Q: What does rev-vdW-DF2 on r²SCAN+rVV10 geometries give for a single Y adatom on suspended single-layer 1H-MoS$_{2}$ in which one vertical S pair is replaced by O (remark: not checked against measurements)?
A: The energy barrier for passing through the monolayer from the landing site is 4.17 eV.

Q: What does harmonic transition-state theory on optB88-vdW//rev-vdW-DF2 give for MoN(CO)$_{2}$* dissociation into MoN(CO)* and CO* on Mo(110) (remark: the same calculation in rev-vdW-DF2 missed its lab check on barriers)?
A: The log10(k$_{1}$/s⁻¹), forward step, T = 200 °C is 9.5, the log10(k$_{1}$/s⁻¹), forward step, T = 300 °C is 10.1, the log10(k$_{1}$/s⁻¹), forward step, T = 400 °C is 10.5 and the lg(k$_{rev}$/s⁻¹) at 300 °C, site-normalised, unit coverages is 11.3.

Task: estimate the r²SCAN ΔSCF on r²SCAN+rVV10 geometries result for a surface O atom (bonded to H and Si, and to Hf of the adsorbate; level with the adsorbate-free surface's top heavy atom) beside the adsorbed product of the step Hf-O-H* + GaMe3 → Hf-O-GaMe2* + CH4 (earlier: HfCl4 binds at O-H and loses Cl as HCl, then H2O replaces the grafted group's Cl with OH, releasing HCl (three times)) on silanol-terminated SiO$_{2}$ (α-cristobalite, (101) face) with 4.9 single ≡Si–OH sites per nm² (surface coverage 0.61 nm⁻²) (remark: its lab check passed, but had no case like this; the product may have lower forms).
Answer: O 1s XPS binding energy referred to the vacuum level of the surface before adsorption and calibrated to a single measured peak 539.66 eV, XPS chemical shift of O 1s from the substrate component 1.69 eV, initial-state contribution to the O 1s core-level shift relative to the substrate peak 1.49 eV and O 1s final-state shift vs. the substrate line 0.20 eV

Task: estimate the r²SCAN ΔSCF on r²SCAN+rVV10 geometries result for a C atom (in C9H24HfN3; bonded to 3 H and N; one of 3 alike) of the adsorbed product of the step O-H* + Hf(NEtMe)4 → O-Hf(NEtMe)3* + HNEtMe on OH-terminated m-HfO$_{2}$($\bar{1}$11) (terminal OH: 2.3 nm⁻², bridging OH: 2.3 nm⁻²) (surface coverage 0.76 nm⁻²) (remark: not checked against measurements; the product may have lower forms).
Answer: binding-energy offset of the C 1s photoemission line from that of C bonded to one N and 3 H in Hf(NMeEt)4 gas -0.06 eV, initial-state contribution to the C 1s core-level shift relative to C bonded to 3 H and N in gas-phase Hf(NEtMe)4 0.67 eV and contribution of final-state effects to the C 1s XPS shift relative to carbon bonded to 3 H and N in gaseous tetrakis(ethylmethylamido)hafnium -0.73 eV